DFT results

Crystal, Space group, Case, Functional, Result, measured
SrSnO3, R-3c, "Sb substituting for Sn, 1 in 8", HSE06 hybrid DFT, theoretical width of the largest electronic gap close to E_F 2.901 eV; theoretical E_LUMO − E_HOMO 0.000 eV, "undoped SrSnO3 (orthorhombic, Pnma): optical gap 3.88 eV (powder, UV-Vis reflectance)"
SnTe5, "P2/m, no. 10", "(100) surface plane, 5.5-Å-thick slab", r2SCAN meta-GGA, ionization energy 5.71 eV, -